Calculated properties

When the etch step (*Si)(*SiF)2SiF + H(g) → Si-H-Si, with the radical bridging the two atoms whose bond has parted (H• breaking the Si-Si chain bond) on Si(110):F (1 F per top Si) (cell area 1.25 nm²) is calculated with r²SCAN+rVV10 (remark: its k-points omit Γ, so the gap may be too wide), the calculated HOMO–LUMO gap of the thin slab before the step, including surface states is 2.00 eV and the calculated electronic band gap of the thin slab model at the end of the step, including surface states, with any evolved gas removed is 0.23 eV.

When the etch step (*O)3Si(OH) + H2O(g) → (*O)2Si(OH)2 + *OH (H2O breaking the Si-O back bond, with a neighbouring group of the surface as the proton's relay) on α-cristobalite SiO2(101) with 4.9 NH2 per nm² (1.63 nm² cell) is calculated with HSE06-D3(BJ)//r²SCAN+rVV10 (remark: the surface is metastable, as it has a lower form), the calculated HOMO–LUMO gap of the thin slab before the step, including surface states is 6.19 eV, the slab HOMO energy vs. vacuum before the reaction step is -6.90 eV, the lowest unoccupied level of the slab relative to the vacuum level before reaction is -0.71 eV and the calculated electronic band gap of the product-adsorbed thin slab, with surface states included is 6.01 eV.